Simulation summary

amorphous SiO2 with a surface OH density of 4.1 nm⁻², surface O atom (bonded to Si, and to Si of the adsorbate; 0.3 Å below the adsorbate-free surface's top heavy atom; one of 2 alike) beside the adsorbed product of the step O-H* + O-SiH(NMe2)2* → (O)2SiH(NMe2)* + HNMe2 (earlier: SiH(NMe2)3 binds at O-H and loses NMe2 as HNMe2), 0.69 nm⁻² coverage; HSE06 ΔSCF on r2SCAN+rVV10 geometries (remark: its lab check passed, but had no case like this; one small patch, and a learned potential made the glass; the surface is metastable, as it has a lower form; the product may have lower forms); core-level O 1s binding energy (from the vacuum level of the adsorbate-free surface, calibrated to one measured line): 538.10 eV; core-level O 1s binding-energy shift (relative to the substrate's own line): -0.07 eV
clean α-Al2O3(0001), surface O atom (bonded to 5 Al; 2.2 Å below the adsorbate-free surface's top heavy atom; one of 2 alike) beside intact adsorbed AlEt3, 0.73 nm⁻² coverage; PBEsol ΔSCF on r2SCAN+rVV10 geometries (remark: its lab check passed, but had no case like this; at best metastable, as a reacted form is lower); core-level O 1s binding energy (from the vacuum level of the adsorbate-free surface, calibrated to one measured line): 535.85 eV; core-level O 1s binding-energy shift (relative to the substrate's own line): 0.38 eV
clean m-HfO2(001), surface O atom (bonded to 2 Hf, and to Al of the adsorbate; 0.1 Å above the adsorbate-free surface's top heavy atom; O-Hf 1.98 to 2.45 Å, O-adsorbate Al 1.78 Å) beside reacted AlMe3 (split into C2H6Al (on Hf and O) and CH3 (on Hf)), 0.95 nm⁻² coverage; r2SCAN ΔSCF on r2SCAN+rVV10 geometries (remark: its lab check passed, but had no case like this; the surface is metastable, as it has a lower form; other products may be lower); core-level O 1s binding energy (from the vacuum level of the adsorbate-free surface, calibrated to one measured line): 535.65 eV; core-level O 1s binding-energy shift (relative to the substrate's own line): -0.40 eV; initial-state part of the O 1s shift (relative to the substrate's own line): -0.72 eV; final-state (screening) part of the O 1s shift (relative to the substrate's own line): 0.32 eV